First-principles data

methylated a-SiO2 representing SiOCH, with surface densities of 2.8 nm⁻² for Si-CH3 and 1.4 nm⁻² for OH, SiH3(NSi2H6) adsorbed, A = 1.45 nm², P = 10 Pa | transition-state theory on optB88-vdW//r²SCAN+rVV10 (remark: not checked against measurements; one patch of a glass that a learned potential made; the slab may have a lower form) | log10 of the equilibrium fractional coverage by the intact molecule, ignoring reactions (250 °C): -6.0
SiH2CH3 on the mixed cobalt/silicon-terminated CoSi2 (110) surface | rev-vdW-DF2 (remark: this method missed its lab check) | formation energy (against CH4(g), SiH4(g) and H2(g)): -0.89 eV
alpha-Al2O3 in R-3c, N on O's site next to a vacancy of Al, charge -1, spin 1/2, about C1 symmetry, nucleus: Al with 5 O at 1.82 to 2.02 Å and 1 N at 2.00 Å, 2.0 Å from the atom with the most spin | HSE06 (remark: the isotropic part lacks core polarization) | isotropic ²⁷Al hyperfine coupling a: -21.6 MHz | axial ²⁷Al hyperfine coupling b (A∥ = a + 2b): 1.44 MHz
BN in P-6m2 | RPBE//rev-vdW-DF2 (remark: not checked against measurements) | energy of formation (from α-boron and N₂ gas): -1.1 eV per atom
GaN (wurtzite), Li content 2.08% and Si content 4.17% of cation sites, zero pressure, one Ga45Si2LiN48 SQS | PBEsol (remark: not checked against measurements) | static permittivity perpendicular to c (at fixed strain): 10.17 | static permittivity along c (at fixed strain): 11.28
Sc3GaC in Pm-3m, r2SCAN structure | PBEsol (remark: its Fermi surface is small, so slight doping could change this greatly) | product ρλ of resistivity and mean free path (constant mean free path): 267 ×10⁻¹⁶ Ω m²
4-layer hexagonal (4H) form of LaLuO3, P31c, cell relaxed at zero pressure | HSE06 on r²SCAN+rVV10 geometries (remark: not checked against measurements; the 4H hexagonal cell is probably only metastable; the 4H hexagonal cell's phonons weren't tested; 4f levels left out) | theoretical band gap: 5.6 eV
fluorinated (-111) facet of m-HfO2 (θ_F = 18.3 nm⁻²), surface Hf atom (bonded to 3 O and 4 F, and to O of the adsorbate; 2.1 Å below the adsorbate-free surface's top heavy atom) beside intact adsorbed MoO2Cl2, adsorption density 0.76 nm⁻² | HSE06 ΔSCF on r²SCAN+rVV10 geometries (remark: its lab check passed, but had no case like this; the surface is metastable, as it has a lower form; its calibration, in a metal, may not carry over; a bond of the surface opens; less sure for a transition metal in a compound) | core-level Hf 4f7/2 binding energy (from the vacuum level of the adsorbate-free surface, calibrated to one measured line): 24.85 eV
the reaction SiH3N(C(CH3)(NCH(CH3)2))(CH(CH3)2)* → SiH2N(C(CH3)(NCH(CH3)2))(CH(CH3)2)* + H* on Ni-terminated δ-Ni2Si(100) (axes b < a < c) | rev-vdW-DF2 (remark: it probably has a faster way to split) | Si-H distance in the transition state (breaking bond): 2.13 Å | magnitude of the transition state's imaginary frequency (rigid slab): 263 cm-1 | net Bader charge on the adsorbate in the transition state: -0.02 e
reaction Ti(N(CH3)2)(NH2)* → Ti(N(CH3)2)(NH)* + H* on N/Ti-terminated TiN(100) | RPBE//rev-vdW-DF2 (remark: the barrier may be too low, as DFT didn't follow the whole path) | activation barrier from the adsorbed reactant: 0.84 eV
a-InGaZnO4, O atom (bonded to 3 In and 1 Ga; 3.59 Å from the defect) at interstitial H (charge -1; as a hydroxyl; nearest metals Ga at 2.7 Å, In at 2.8 Å, In at 2.8 Å, Zn at 2.9 Å and In at 2.9 Å) | r2SCAN (remark: such values missed their lab check; a learned potential made the glass; it may ionize in a larger cell; metals trap two of the electrons, and in HSE06 such forms are almost never as stable as charge +1) | quadrupole coupling C_Q of ¹⁷O: -2.26 MHz | field-gradient asymmetry η: 0.69
wurtzite Ga0.75Sc0.25N doped with 4.17% B on the cation sites, fully relaxed, one Ga34Sc12B2N48 SQS, uniform switching through the layered hexagonal (P6_3/mmc) structure | PBEsol (remark: not checked against measurements) | switching barrier: 238.8 meV per formula unit | energy of the reversed state relative to the start, with the dopants left in place: -0.6 meV per formula unit
ScAl3 in Pm-3m, carbon at an interstitial site (C_i) | RPBE + defect scattering theory (remark: not checked against measurements) | residual resistivity in the dilute limit: 14.5 μΩ cm per at.%
O in fcc Cu (at the Σ7 (321)[-111] STGB), interstitially segregated, 1.05 solute atoms per square nanometre | r²SCAN + Landauer transport (remark: this method missed its lab check on pure metals' clean boundaries; may not be converged) | specific resistance added to the clean boundary's: 0.118 fΩ m² | specific resistance: 0.275 fΩ m² | mean electron reflection probability: 23.9 % | Landauer conductance per area: 0.8708 ×10¹⁵ S/m²
gas-phase insertion MoH2Cp2 + SiH2 → MoH(SiH3)Cp2 | transition-state theory with Eckart tunneling on PW6B95-D3(BJ)//ωB97X-D3(BJ) (remark: the same calculation in ωB97M-V missed its lab check on rates; in ωB97M-V at 300 °C it's limited by collisions, so only an upper bound; overstated, as the saddle lies below the reactants; may be far slower at low pressure) | log10 of the rate constant in cm³ molecule⁻¹ s⁻¹ (100 °C, high-pressure limit): -9.4 | log10 of the rate constant in cm³ molecule⁻¹ s⁻¹ (200 °C, high-pressure limit): -9.3 | log10 of the rate constant in cm³ molecule⁻¹ s⁻¹ (300 °C, high-pressure limit): -9.3 | log10 of the rate constant in cm³ molecule⁻¹ s⁻¹ (400 °C, high-pressure limit): -9.2
clean GaN(10-10) surface under −3.0% in-plane strain, neutral In atom on Ga's site, periodic surface cell, 1.24 nm² | RPBE//r²SCAN+rVV10 (remark: r2SCAN+rVV10 missed its lab check) | segregation energy from the sixth atomic layer to the top atomic layer (negative if favourable): -0.52 eV | segregation energy from the sixth atomic layer to the second atomic layer (negative if favourable): -0.03 eV | segregation energy from the sixth atomic layer to the third atomic layer (negative if favourable): -0.12 eV | segregation energy from the sixth atomic layer to the fourth atomic layer (negative if favourable): -0.01 eV